Simulation summary

InGaZnO4 quenched into the amorphous state at 270 K ps⁻¹, O atom (bonded to 1 Ga and 2 Zn at 1.84 to 1.97 Å), defect-free, quenched sample 2
functional: r2SCAN
remark: such values missed their lab check; a learned potential made the glass; the sign means little, as η is near 1
nuclear quadrupole coupling constant C_Q of ¹⁷O: 3.52 MHz
EFG asymmetry parameter η: 0.92